DFT results

Formula  Space group  System  Method  Remark  Result
orthorhombic MgRuSn  Pmmm  keeping the MgRuGa lattice  HISS  -  lowest ω_opt(Γ) (< 0 if imaginary) 129.3 cm⁻¹
orthorhombic TaMo3Ru4Au4  Imm2  -  HSE06  -  D(E) averaged from about 0.4 eV below to about 0.4 eV above E_F 0.459 states/eV per atom
tetragonal BeCu2PbTe4  I-4  -  LDA  doubtful: it includes the strain energy of another functional's geometry  heat of formation -0.09 eV/atom
monoclinic Ag2SiS3  Cc  -  PBEsol  doubtful  average electronic part of the relative permittivity 7.596; directionally averaged long-wavelength refractive index 2.756
ScYN2  P2/m  -  PBEsol  -  heat of formation -1.93 eV/atom
orthorhombic W2TiC2Si  Amm2  -  r2SCAN  -  theoretical electronic band gap 0.00 eV
trigonal GaInAsSb  P3m1  -  LDA  -  atomic volume 27.8 Å3/atom
trigonal Li2BaSe2  P-3m1  -  r2SCAN+rVV10  -  atomic volume 25.3 Å3/atom